Calculated properties

According to r²SCAN+rVV10, stillwellite (CeSiBO5) in P31 (remark: the magnetic order is undecided) has a net magnetization of 0.12 μB/atom. At the DFT-r2SCAN level, PrNi2Sn2 in I4/mmm shows a density of 8.06 g/cc, an energy relative to competing phases of 47 meV/atom and a density of states at the Fermi level of 0.69 per eV per atom. At the DFT-r2SCAN level, K2SnSb in Pbcm shows a net magnetization of 0.00 μB/atom. According to DFT-HSE06, InAlSeS2 in Cmc21 has a net magnetization of 0.00 μB/atom. According to anisotropic Eliashberg theory in r²SCAN, Mg2Zr4O in C2/m has an anisotropic Migdal–Eliashberg critical temperature Tc (r²SCAN, SOC-corrected where applicable) of 2.4 K. According to DFT-r2SCAN, the (110) surface plane of CaCu6In6 in Immm has a surface energy σ of 0.90 J m-2. According to DFT-r2SCAN, the (201) surface plane of Hf4ZrC4 in C2/m has a work function φ of 3.35 eV. At the r²SCAN, from the optical spectrum level, Tm6Ni2Pb in Immm shows a Drude plasma energy ħω_p of 1.45 eV. At the Boltzmann equation in r²SCAN+U level, tavorite-type Fe(SO4)F in C2/c (remark: without scattering by spins) shows a maximum-to-minimum directional phonon thermal conductivity ratio at room temperature from r²SCAN+U of 2.69, a r2SCAN+U phonon thermal conductivity at room temperature in the direction of poorest heat conduction of 1.98 W/mK and an average lattice thermal conductivity at room temperature from the Boltzmann transport equation with r2SCAN+U of 3.87 W/mK. At the DFT-r2SCAN level, Zr3Au2Al in Fd-3m shows a modulus of rigidity (G) of 45 GPa and a tensile modulus of 121 GPa. At the r²SCAN+U level, Fe7Si4O16 in P21/c shows a modulus of rigidity (G) of 61 GPa and a tensile modulus of 160 GPa. According to HSE06+D3, Sc2TeS2 in P-3m1 has a net magnetization of 0.00 μB/atom.